First-principles data

We ran AM05 on a neutral indium-site vacancy (VIn) (site 4 of 4) in Ca1 In9 La2 (No. 123) (24-atom supercell) and found that its density of states N(E) averaged over approximately E_F ± 0.4 eV is 0.553 states/eV per atom.
We ran WC on copper-site platinum (PtCu) (site 1 of 3) in Cu9 Hf1 Mg2 (No. 166) (sublattice concentration 1/36) and found that its density of states N(E) averaged over approximately E_F ± 0.4 eV is 0.483 states/eV per atom.